| Formula | Space group | Case | Theory | Remark | Result |
|---|---|---|---|---|---|
| gas-phase proton-transfer reaction SiH2Br2 + H2 → SiH3Br + HBr | - | - | ωB97X-D3(BJ) | - | reaction entropy at 298 K and 1 bar 20.9 J/(mol K); zero-point contribution to the reaction enthalpy 6.1 kJ/mol |
| CuAu-I ordered InGaAs2 | P-4m2 | Ta on Ga's site, net spin 0 μB at charge +2 and 1 μB at charge +1 | r2SCAN + one-dimensional multiphonon theory with HSE06 coupling | other routes probably dominate; such values missed their lab check badly, and real capture can be far faster | direct multiphonon capture cross-section at 300 K (electron capture at charge +2) 1e-15 cm²; direct multiphonon capture cross-section at 300 K (hole capture at charge +1) 1.9e-20 cm² |
| Ge on Ti's site in amorphous TiSi | - | mean over sites | RPBE on r2SCAN geometries | not checked against measurements; a learned potential made the glass; only 2 sites gave a value; sites were chosen for an easy hop of the host's atom | barrier to hop into a neighbouring Ti vacancy 0.31 eV |
| Ru | P63/mmc, no. 194 | cleavage along a (0001) plane doped with Pb at Ru sites, 3.95 Pb atoms/nm² (1 per 4 primitive surface cells), charge-neutral supercell, cleaved between atomic layers 2.13 Å apart | RPBE on rescaled r2SCAN geometries | the same calculation in r2SCAN missed its lab check; may be of another magnetic state | change in the relaxed work of separation per Pb atom (its segregation energy from the crystal to the new surface, negative if it embrittles) -3.44 eV; relative change in the relaxed work of separation (from the pure crystal's) -43.7 % |
| zinc-blende ZnS | F-43m, no. 216 | lanthanum at an interstitial site (La_i), at the lowest point of the migration energy curve | r²SCAN | not checked against measurements | lowest principal value of the elastic dipole (positive if it expands the crystal) (charge +3, Fermi level at the valence band top) 14.5 eV; middle principal value of the elastic dipole (positive if it expands the crystal) (charge +3, Fermi level at the valence band top) 27.1 eV; highest principal value of the elastic dipole (positive if it expands the crystal) (charge +3, Fermi level at the valence band top) 27.2 eV |
| Ir1 Si1 | Pnma, no. 62 | silicon-site silver (Ag_Si), rich limits from the elemental reference phases or the onset of spontaneous vacancy formation, neglecting secondary compound phases | optB86b-vdW on r2SCAN geometries | not checked against measurements | solution energy (Ir-rich, Ag from bulk Ag) 2.07 eV; solution energy (Si-rich, Ag from bulk Ag) 3.37 eV |
| N1 Ti2 | P42/mnm, no. 136 | nitrogen-site iron (Fe_N) | optB86b-vdW on r2SCAN geometries | not checked against measurements | solution energy (against bulk Fe and N2) 6.25 eV |
| HfO2(-111) (monoclinic), bare then modified, O ⟶ 2 Cl at 5.3 nm⁻² | - | recoil ejection of HfCl2 from the surface, collective kick of the HfCl2 unit (shared ligands in) along the surface normal, outward, 4 Hf–O and 2 Cl–Hf bonds to the surface, Hf at −5.73 Å relative to the highest atom, 1.31 nm² cell, 0 K | r2SCAN molecular dynamics | not checked against measurements; may be off, as the trajectory didn't conserve energy well | outward kinetic energy left to the HfCl2O once it has escaped (estimated after a recoil of 19.99 eV) 1.69 eV |
| the reaction Ni(dmap)2* → Ni(CH3N(CH3)CH2C(CH3)O)(dmap)* + H* on Ni/Si-terminated NiSi(111) precovered with 2.6 H per nm² | - | 1.54 nm² cell, dmap: 1-dimethylamino-2-propoxide | rev-vdW-DF2 | the layer rearranges into a higher form than its reference, and a lower one may exist | C-H distance in the transition state (breaking bond) 1.61 Å; magnitude of the transition state's imaginary frequency (rigid slab) 818 cm-1; net Bader charge on the adsorbate in the transition state -1.89 e; zero-point correction to the forward barrier -0.19 eV |
| initially bare MgO(100), with O replaced by 2 Cl at 0.7 per nm² | - | recoil ejection of MgCl from the surface, collective kick of the MgCl unit (shared ligands in) along the surface normal, outward, 4 Mg–O and 3 Cl–Mg bonds to the surface, Mg at −2.45 Å relative to the highest atom, 1.41 nm² cell, 0 K | PBEsol on r2SCAN geometries | not checked against measurements | frozen-atom removal energy (to take neutral MgCl far away with every atom frozen) 10.16 eV |
| the intermediate in the aqueous cleavage of the Si-N bond of SiF3-NHSiH3 (a cluster model of silicon nitride) by OH⁻ | - | 1 further explicit water, etchant at 1 mol/L, associative path; at this point: adduct | B3LYP-D4/C-PCM | - | Si-N distance (bond to the leaving group) 1.725 Å; Si-O distance (new bond) 1.686 Å; angle between the new bond and the bond to the leaving group 125 degrees |
| bare (111)-oriented gold surface | - | ordered monolayer of the amine C10H6F17N (R-NH2 → RNH2*, R = 1H,1H,2H,2H-perfluorodecyl) | r2SCAN+rVV10 on rev-vdW-DF2 geometries | this kind of calculation missed its lab check; without the herringbone reconstruction | packing density with the lowest energy per molecule (out of 2.29, 2.75 and 3.43) 2.75 molecules/nm² |
| amorphous indium zinc oxide with an atomic In:Zn ratio of 1:3 | - | O atom (of a hydroxyl; neighbours Zn at 1.99 Å (which has 4 O), Zn at 1.99 Å (4 O), Zn at 1.99 Å (4 O); H at 1.033 Å; 1.03 Å from the defect) at interstitial H (charge +1; as a hydroxyl; nearest metals Zn at 2.4 Å, Zn at 2.4 Å, Zn at 2.5 Å, Zn at 2.5 Å and In at 3.0 Å), 1 eV smearing, energy calibration from the experimental ZnO peak position | r2SCAN with half a core hole | such values missed their lab check; a learned potential made the glass; includes a lasting rearrangement of the glass | onset of the O K-edge absorption (where the cross-section reaches 0.25 Mb) 533.58 eV; centroid of the O K-edge absorption (over 528 to 548 eV) 540.43 eV; peak energy of the O K-edge absorption (1st of 2 peaks) 537.2 eV; peak energy of the O K-edge absorption (2nd of 2 peaks) 541.8 eV |
| one Pt adatom on the Al(111) surface biaxially compressed by 3% | - | - | transition-state theory on PBEsol with r2SCAN+rVV10's prefactor | not checked against measurements; only a scale, as the barrier is under 3 kT | rate per path of hopping in the easiest direction (100 °C) 1.4e+11 s⁻¹; rate per path of hopping in the easiest direction (250 °C) 3.1e+11 s⁻¹; rate per path of hopping in the easiest direction (400 °C) 4.9e+11 s⁻¹ |
| V_Ga near the interface of Al2SiO5 with the (0001) face of GaN | - | 4.1 Å into GaN from interface 2, N-face GaN (000-1) / Al2SiO5, 4-fold N coordination | HISS | one site in one model; the defect moves or rebonds away from this site; not converged with the cell's size; the same calculation in HSE06 missed its lab check | effective correlation energy U (charge +2) 0.00 eV; effective correlation energy U (charge +1) 0.14 eV |
| MoP(PF3)2 on Mo/N-terminated β-Mo2N(001) | - | - | r2SCAN+rVV10//rev-vdW-DF2 | the same calculation in rev-vdW-DF2 missed its lab check | formation energy (against Mo(s), HF(g), PH3(g) and H2(g)) -7.37 eV |
| ordered Ga0.75Al0.25P | P-43m, no. 215 | oxygen at an interstitial site (O_i), atomically ordered alloy | DD-RSH-CAM | - | distance from the O atom to its nearest neighbour, P (charge 0) 1.57 Å; distance from the O atom to its nearest neighbour, Al (charge -2) 1.83 Å |
| amorphous 10:1:1 indium-gallium-zinc oxide | - | O atom (bonded to 3 In and 1 Ga at 2.07 to 2.18 Å), pristine structure from quench run 5 | LAK on r2SCAN geometries | such values missed their lab check; a learned potential made the glass | quadrupole coupling C_Q of ¹⁷O 2.84 MHz |
| GaP | F-43m | cleavage on the (111) plane, cut between atomic planes 2.36 Å apart, with Ga outermost on one side and P on the other | r²SCAN | - | rigid separation energy (at a rigid opening of 1.4 Å) 2.331 J/m²; rigid separation energy (at a rigid opening of 1.9 Å) 2.824 J/m²; rigid separation energy (at a rigid opening of 2.6 Å) 3.138 J/m²; rigid separation energy (at a rigid opening of 3.6 Å) 3.253 J/m² |
| c-Si | - | substitutional antimony dopant complexed with a substitutional indium dopant (Sb_Si–In_Si), lowest-energy configuration for each charge state | HSE06 | - | lowest principal value of the elastic dipole (positive if it expands the crystal) (charge 0) 12.8 eV; middle principal value of the elastic dipole (positive if it expands the crystal) (charge 0) 14.3 eV; highest principal value of the elastic dipole (positive if it expands the crystal) (charge 0) 14.3 eV |
| hexagonal La2O3 | P-3m1 | Ge on La's site next to interstitial H, charge +1, spin 1/2, about Cs symmetry, nucleus: La with 7 O at 2.33 to 2.75 Å and 1 H at 2.88 Å, 4.03 Å from the atom with the most spin, mean of 2 alike | HSE06 | this charge is never the stable one; the isotropic part lacks core polarization | principal ¹³⁹La hyperfine value (smallest in size) 12.2 MHz; principal ¹³⁹La hyperfine value (middle in size) 12.7 MHz; principal ¹³⁹La hyperfine value (largest in size) 16.6 MHz |
| amorphous SiO2 surface with 1.4 free OH/nm² | - | etch step (*O)3Si(OH) + HCl(g) → (*O)3SiCl + H2O(g) (HCl replacing OH), reacting Si initially has O nearest neighbors at 1.62, 1.64, 1.64 and 1.66 Å and loses its bond to the one at 1.62 Å, 1.45 nm² cell | HSE06-D3(BJ)//r2SCAN+rVV10 | r2SCAN+rVV10 missed its lab check on barriers; one patch of a glass that a learned potential made; one site of one small amorphous model; other bonds change too; the surface is metastable, as it has a lower form | activation barrier (from the adsorbed state) 1.29 eV; overall barrier (largest rise from any state to a later one, desorption included) 1.29 eV |
| Al,W-codoped polar orthorhombic HfO2 (Pca2₁) with 12.5% Al and 6.25% W on the cation sites | - | cell and ions relaxed to zero stress, single Hf26Al4W2O64 SQS cell | LDA | not checked against measurements | Hill bulk modulus 186 GPa; Hill shear modulus 100 GPa |
| rutile GeO2 | P42/mnm | Y on Ge's site, charge +1, spin 1, about C2v symmetry, nucleus: O with 2 Ge at 1.82 Å and 1 Y at 2.11 Å, 2.88 Å from the atom with the most spin, mean of 2 alike | DD-PBE0 on HSE06 geometries | - | isotropic ¹⁷O hyperfine coupling a -2.22 MHz; axial ¹⁷O hyperfine coupling b (A∥ = a + 2b) -1.69 MHz; net spin on the atom (in its Voronoi cell) 0.021 electrons |
| oxygen interstitial close to the amorphous Hf0.5Zr0.5O2/amorphous SiO2 interface | - | a-Hf0.5Zr0.5O2, 4.0 Å from interface 1, neighbours 3 Hf + 1 O at q = +2, 1 Hf + 1 Si at q = -2 | HISS | one site in one model; shallow levels aren't counted; includes a wider rearrangement of the stack; a charge that is stable in HSE06 wasn't tried in r2SCAN; the defect moves or rebonds away from this site; its depth differs with its charge | stable charge with the Fermi level at the VBM of amorphous Hf0.5Zr0.5O2 2 e; stable charge with the Fermi level at the CBM of amorphous Hf0.5Zr0.5O2 -2 e |
| Al1 N2 Ti1 | I41/amd, no. 141 | nitrogen-site beryllium (Be_N), atomically ordered alloy | r²SCAN | - | magnetic moment of Be 0 μB; relaxation volume 7.1 Å³; shortest Be-Ti distance 2.06 Å; shortest Be-Al distance 2.15 Å |
| Pca2₁ ZrO2:C (3.12% anion-site substitution, 3.12% of O sites vacant for charge compensation) | - | zero stress, Zr32C2O60 supercell, single domain, axis 1 ∥ long axis, axis 3 ∥ P (fluorite reference) | r²SCAN | not checked against measurements | elastic constant C44 72 GPa; elastic constant C55 70 GPa; elastic constant C66 99 GPa |
| low-density a-InGaZnO4 (ρ = 4.75 g/cm³) | - | Ga atom (bonded to 4 O; 3.60 Å from the defect) at an O vacancy holding two H (charge 0; as two H on metals; the missing O was bonded to 2 In, 1 Ga and 1 Zn; nearest metals In at 2.0 Å, Ga at 2.3 Å, Zn at 2.6 Å, In at 2.6 Å and Zn at 3.5 Å) | r²SCAN | not checked against measurements; a learned potential made the glass; includes a lasting rearrangement of the glass; with the core hole its sign may differ | initial-state Ga 1s binding-energy shift (relative to its element's mean in the defect-free film) -0.03 eV; initial-state Ga 1s binding-energy shift (relative to the same atom without the defect) -0.22 eV |
| amorphous indium zinc oxide with an atomic In:Zn ratio of 5:1 | - | O atom (bonded to 4 In; 3.53 Å from the defect) at an O vacancy holding one H (charge +1; as H on metal; the missing O was bonded to 3 In; nearest metals In at 2.1 Å, In at 2.3 Å, In at 2.4 Å, Zn at 3.1 Å and In at 3.8 Å) | r²SCAN | such values missed their lab check; a learned potential made the glass; the sign means little, as η is near 1 | quadrupole coupling C_Q of ¹⁷O -1.29 MHz; field-gradient asymmetry η 0.99 |
| Ge(100)-(2×1), with one H on each dimer atom | - | surface Ge atom (bonded to 3 Ge, and to Ga of the adsorbate; 0.1 Å above the adsorbate-free surface's top heavy atom) beside the adsorbed product of the step Ge-H* + GaMe3 → Ge-GaMe2* + CH4, coverage 0.78 per nm² | r2SCAN ΔSCF on r2SCAN+rVV10 geometries | its lab check passed, but had no case like this; a 3p hole stands in for the 3d one; the product may have lower forms | core-level Ge 3d5/2 binding energy (from the vacuum level of the adsorbate-free surface, calibrated to one measured line) 33.47 eV; core-level Ge 3d5/2 binding-energy shift (relative to the substrate's own line) -0.19 eV; initial-state part of the Ge 3d5/2 shift (relative to the substrate's own line) -0.25 eV; final-state (screening) part of the Ge 3d5/2 shift (relative to the substrate's own line) 0.06 eV |
| Te1 Zn1 | F-43m, no. 216 | zinc-site silicon (Si_Zn), neutral, Si relaxed off-center, resembling a vacancy-interstitial pair | PBEsol | - | on-site force constant of Si (softest direction) 3.6 eV/Å²; on-site force constant of Si (intermediate direction) 6.0 eV/Å²; on-site force constant of Si (stiffest direction) 6.0 eV/Å² |
| gaseous W(PF3)3 | - | name: tris(trifluorophosphine)tungsten | binary-encounter-Bethe (BEB) theory on G0W0 levels//ωB97X-D3(BJ) | not checked against measurements | peak total electron-impact ionization cross section 24.5 Å²; electron energy at the peak of the ionization cross section 96 eV |